Compound  Symmetry  Case  Theory  Remark  Result  lab value
ordered In₀.₅Al₀.₅N  #156  C atom occupying a N lattice site (next to 3 Al and 1 In), substitution level 1/18  DFT (PBEsol)  -  substitution energy E_sub 3.97 eV  -
W  -  (111)-oriented surface, thickness t = 5.5 Å  DFT (PBE)  doubtful: it includes the strain energy of another functional's geometry  surface energy σ 3.60 J/m²  W (Im-3m): mean surface energy = 2.9 J/m²
lacunar spinel Mo₄GaSe₈  -  (001)-oriented surface, thickness t = 15.2 Å  r2SCAN meta-GGA  -  near-Fermi-level density of states (DOS, window half-width ≈ 0.2 eV) 0.259 states/eV per atom; spin polarization ratio near the Fermi energy -42.52 %; highest spin magnetic moment among all atomic sites 0.197 μB  -
ordered In₀.₄Ga₀.₆As  #160  (112̄0)-oriented surface, thickness t = 6.2 Å  r2SCAN+D3(BJ)  -  CBM depth below vacuum 4.65 eV  -
CoNiSi₂  #4  (001)-oriented surface, thickness t = 4.5 Å  DFT (PBE)  -  ⟨dNN⟩ 2.290 Å; separation of the film's two opposite outermost atomic planes 2.825 Å; shortest nearest-neighbor distance 2.271 Å  -
Cu₂InGaO₄  #164  -  DFT (PBEsol)  -  a 3.138 Å; unit-cell parameter c 11.54 Å  -
Ta  #229  (110)-oriented surface, thickness t = 9.3 Å  optB88-vdW  doubtful: it includes the strain energy of another functional's geometry  surface energy σ 2.54 J/m²  Ta (bcc, Im-3m): mean surface energy = 2.8 J/m²
TiSiGe  #12  (100)-oriented surface, thickness t = 6.9 Å  r2SCAN meta-GGA  doubtful: it includes the strain energy of another functional's geometry  surface energy σ 1.47 J/m²  -